compound, space group, functional, remark, result
orthorhombic ZnHf2C, Cmcm, PET-OMAD-S (machine-learned potential), -, Hill shear modulus 82.69 GPa; modulus of elasticity (Hill average) 206.5 GPa; ν (Hill average) 0.249; aggregate compressional wave velocity VP 4.581 km/s; polycrystalline transverse sound velocity 2.650 km/s; θD from the mean sound velocity 352.6 K
rhombohedral TlHF2, R-3m, DFT (LDA), -, Hill shear modulus 1.73 GPa; modulus of elasticity (Hill average) 5.11 GPa; ν (Hill average) 0.476; aggregate compressional wave velocity VP 2.576 km/s; polycrystalline transverse sound velocity 0.552 km/s
orthorhombic Ni7PdPtCo3, Fmmm, PET-OMat-S (machine-learned potential), -, Hill shear modulus 90.31 GPa; modulus of elasticity (Hill average) 232.2 GPa; ν (Hill average) 0.285; aggregate compressional wave velocity VP 5.337 km/s; polycrystalline transverse sound velocity 2.925 km/s; θD from the mean sound velocity 428.2 K
orthorhombic AlIn5Sb6, C222, PET-MAD-S 1.6 (machine-learned potential), -, Hill shear modulus 21.17 GPa; modulus of elasticity (Hill average) 54.74 GPa; ν (Hill average) 0.293; empirically estimated Vickers hardness 3.196 GPa; aggregate compressional wave velocity VP 3.653 km/s; polycrystalline transverse sound velocity 1.976 km/s
ScIn2Ga2N5, Imm2, DFT (r2SCAN), -, Hill shear modulus 65.18 GPa; modulus of elasticity (Hill average) 172.1 GPa; ν (Hill average) 0.320; aggregate compressional wave velocity VP 6.468 km/s; polycrystalline transverse sound velocity 3.327 km/s
tetragonal PbHgBeSe4, I-4, DFT (PBEsol), -, Hill shear modulus 15.41 GPa; modulus of elasticity (Hill average) 40.25 GPa; elastic modulus C11 45.93 GPa; elastic modulus C12 23.95 GPa; elastic modulus C13 31.04 GPa; elastic modulus C33 50.10 GPa
orthorhombic IrRuO4, Pmn21, SevenNet-0 (machine-learned potential), -, Hill shear modulus 60.14 GPa; modulus of elasticity (Hill average) 166.7 GPa; ν (Hill average) 0.386; aggregate compressional wave velocity VP 5.973 km/s; polycrystalline transverse sound velocity 2.576 km/s; θD from the mean sound velocity 390.7 K
orthorhombic Al3Pt5, Cmmm, EAM (force field), doubtful: it relaxed to a cell whose proportions differ from the given one's by over 8%, Hill shear modulus 56.56 GPa; modulus of elasticity (Hill average) 156.1 GPa; ν (Hill average) 0.380; aggregate compressional wave velocity VP 4.471 km/s; polycrystalline transverse sound velocity 1.970 km/s; θD from the mean sound velocity 268.2 K
rhombohedral Ni9Y2Mg, R3m, SevenNet-0 (machine-learned potential), -, Hill shear modulus 50.81 GPa; modulus of elasticity (Hill average) 135.7 GPa; elastic modulus C11 208.7 GPa; elastic modulus C12 106.2 GPa; elastic modulus C13 96.46 GPa; elastic modulus C33 221.8 GPa
B2 LaMg, -, PET-MAD-S 1.6 (machine-learned potential), -, Hill shear modulus 16.34 GPa; modulus of elasticity (Hill average) 42.13 GPa; elastic modulus C11 41.01 GPa; elastic modulus C12 29.49 GPa; elastic modulus C44 31.74 GPa; ν (Hill average) 0.289
tetragonal PtPd6Fe, P4/mmm, PET-OMat-S (machine-learned potential), -, Hill shear modulus 58.57 GPa; modulus of elasticity (Hill average) 154.0 GPa; elastic modulus C11 181.8 GPa; elastic modulus C12 121.8 GPa; elastic modulus C13 113.6 GPa; elastic modulus C33 188.0 GPa
VPt7Ge2, I4/mmm, MACE-MPA-0 (machine-learned potential), -, Hill shear modulus 63.75 GPa; modulus of elasticity (Hill average) 172.4 GPa; elastic modulus C11 281.6 GPa; elastic modulus C12 188.7 GPa; elastic modulus C13 158.1 GPa; elastic modulus C33 212.9 GPa